First-principles data

When the reaction RuO4 → RuO3* + O* at a full inhibitor layer of CF3COOH (bound by CF3COOH → C2O2F3* + ½ H2; 6.3 per nm²), less one molecule per cell, on clean (0001) facet of Ru (lateral cell area: 1.57 nm²) is calculated with optB88-vdW//r2SCAN+rVV10 (remark: not checked against measurements; the inhibitors move aside, over an unknown barrier; the top may be a constrained point on the way into the layer), the transition-state energy relative to the separated reactants is 0.60 eV and the increase in TS energy caused by the inhibitor, relative to the uninhibited surface, each at its best site is 5.16 eV.

We ran HSE06-D3(BJ)//r2SCAN+rVV10 on the reaction O-H* + MoO2Cl2 → O-MoO2Cl* + HCl at a full inhibitor layer of hexamethyldisilazane (bound by SiMe3(NHSiMe3) + H* → SiC3H9* + SiC3H11N; 2.8 per nm²) on amorphous SiO2 surface bearing 4.1 OH groups per nm² (lateral cell area: 1.45 nm²) (remark: not checked against measurements; one patch of a glass that a learned potential made; the slab has a lower form) and found that its transition-state energy relative to the separated reactants is 0.70 eV, its activation barrier from the adsorbed state is 1.24 eV, its adsorbed-product state energy with respect to the isolated reactants is 0.00 eV and its ΔE_r for non-interacting reactants going to non-interacting products is 0.20 eV.

When the reaction Ru(C6H6)(chd) → C12H13Ru* + H* (by C-H scission; Ru(C6H6)(chd) = (benzene)(1,3-cyclohexadiene)ruthenium) on clean (110) facet of W (lateral cell area: 1.13 nm²) is calculated with RPBE//r2SCAN+rVV10 (remark: r2SCAN+rVV10 missed its lab check on barriers), the transition-state energy relative to the separated reactants is -0.61 eV.

We ran r2SCAN+rVV10 on the reaction N-H* + MoCl5 → N-MoCl4* + HCl at a full inhibitor layer of butanoic acid (bound by nPrCOOH + NH2* → C4H7O2* + NH3; 4.3 per nm²), less one molecule per cell, on a-Si3N4 with 4.3 NH2/nm² and 4.3 NH/nm² (lateral cell area: 1.16 nm²) (remark: not checked against measurements; from a constrained structure, not a true saddle; its edge-sharing tetrahedra may be unusually reactive; one patch of a glass that a learned potential made; the slab has a lower form; the true top may be higher) and found that its transition-state energy relative to the separated reactants is 0.28 eV, its activation barrier from the adsorbed state is 1.29 eV and its increase in TS energy caused by the inhibitor, relative to the uninhibited surface, each at its best site is 1.28 eV.

When the reaction tBuCOOH → O2CtBu* + H* (by O-H scission; tBuCOOH = pivalic acid) on amorphous Al2O3 surface bearing 7.2 OH groups per nm² (lateral cell area: 1.11 nm²) is calculated with r2SCAN+rVV10 (remark: this method missed its lab check on barriers; one patch of a glass that a learned potential made; the slab has a lower form), the transition-state energy relative to the separated reactants is -1.27 eV.

We ran ωB97M-V//r2SCAN+rVV10 on the reaction [C2H3O2]* + Hf(MeCp)2Me2 → Me* + [C2H3O2]Hf(MeCp)2Me* (Hf(MeCp)2Me2 = dimethylbis(methylcyclopentadienyl)hafnium) at a full inhibitor layer of acetic acid (bound by AcOH + OH* → C2H3O2* + H2O; 6.7 per nm²), less one molecule per cell, on amorphous HfO2 surface bearing 6.7 OH groups per nm² (lateral cell area: 1.19 nm²) (remark: not checked against measurements; one patch of a glass that a learned potential made) and found that its transition-state energy relative to the separated reactants is 0.66 eV, its activation barrier from the adsorbed state is 1.61 eV and its adsorbed-product state energy with respect to the isolated reactants is 0.28 eV.